DFT results

| compound | space group | method | remark | mixing energy relative to Al₅As₄Sb and Al₅P₄Sb in the R3̄m structure [meV atom⁻¹] |
|---|---|---|---|---|
| Al10As3P5Sb2 | Pm | HSE | doubtful: it includes the strain energy of another functional's geometry | 7.123 |